r2SCAN molecular dynamics predicts that the recoil ejection of Cl from the surface of (111) face of silicon with Cl at a coverage of 5.2 nm⁻² substituting for H in an original termination of one H per outermost atom (4.949 eV primary knock-on atom Cl in the topmost position, 1 Cl–Si bond to the slab, directed along the normal toward vacuum, 1.15 nm² cell, 0 K, one simulation) has a maximum restoring force on the Cl atom of 2.76 eV/Å, a height gained by the chlorine atom at the force maximum of 0.51 angstrom, a polar ejection angle θ as the Cl clears the surface of 1 deg, an E_∥ of Cl as it clears the surface of 0.00 eV, a kinetic energy in the slab upon escape of the chlorine atom of 0.21 eV and a maximum substrate atom displacement at the moment of Cl escape of 0.41 angstrom.